DFT results

We ran LAK on N_O in the TiN(111)/m-HfO2(001)/TiN(111) stack (within the monoclinic HfO2 layer, d = 8.4 Å from the electrode's outermost plane, interface 1, 3 Hf neighbours, 6.3×10¹³ cm^-2) (remark: one site in one model; not checked against measurements) and found that its defect formation energy at the electrode Fermi level, referenced to N2 and O2 molecules is 3.21 eV.